DFT results

an O vacancy in a stack of monoclinic HfO2(010) between TiN(001) electrodes, 2.2 Å from the electrode's outer plane at interface 2, at a site bonded to 4 Hf + 1 Ti, 9.4×10¹³ per cm² by LAK (remark: one site in one model; only its sign was checked against measurements) -> electron injection barrier shift (positive = EWF increase) 0.05 eV